Simulation summary

Q: What does r2SCAN give for InAl (space group P21/m)?
A: The magnitude of the Al quadrupole coupling constant is 0.708 MHz and the highest zero-field quadrupole resonance frequency of the Al nuclei is 0.188 MHz.

Task: estimate the r2SCAN+rVV10 result for rhombohedral RbPu3I8 (space group R-3m).
Answer: transport spin polarization Pt 100 %

Task: estimate the r2SCAN+U result for triclinic Cu2MnO5 (space group P-1).
Answer: single-crystal elastic constant C45 -6.1 GPa, single-crystal elastic constant C46 5.1 GPa and single-crystal elastic constant C56 6.2 GPa

Q: What does r2SCAN give for BaPdAlSi2 (space group I-4m2)?
A: The Ba 5p orbital occupancy per atom is 5.9, the band center ε_5p − EF of occupied Ba states is -13.12 eV, the Pd 4d orbital occupancy per atom is 9.3, the band center ε_4d − EF of occupied Pd states is -3.40 eV, the Al 3p orbital occupancy per atom is 2.2 and the band center ε_3p − EF of occupied Al states is -4.33 eV.

Q: What does r2SCAN+U+rVV10 give for (NH4)2Ni(SO4)2·6H2O (space group P21/c)?
A: The conduction-band effective mass along b is 26 m0 and the c-axis electron effective mass is 42 m0.

Q: What does r2SCAN give for orthorhombic Ru3Ir (space group Pmm2)?
A: The ratio of absorption cross-section to particle volume for a small sphere suspended in water at wavelengths of 400 to 700 nm is 5.5 μm²/μm³ and the ratio of absorption cross-section to particle volume for a small sphere suspended in water at wavelengths of 700 to 1350 nm is 3.1 μm²/μm³.

Q: What does r2SCAN give for rhombohedral BaMo6Se8 (space group R-3)?
A: The reflectivity at 450 nm is 40 %, the reflectivity at 550 nm is 40 %, the reflectivity at 633 nm is 34 % and the reflectivity at 650 nm is 35 %.

Q: What does r2SCAN give for rhombohedral ZrTiZn17 (space group R3m)?
A: The enthalpy of formation is -0.13 eV per atom.